Calculated properties

La3Ga5O12 (space group Ia-3d) by r2SCANh → calculated energy gap 4.58 eV
ZrTa5C5 (space group No. 12) by r2SCAN with the coupling to phonons → r2SCAN Sommerfeld coefficient 10.78 mJ/(mol K²)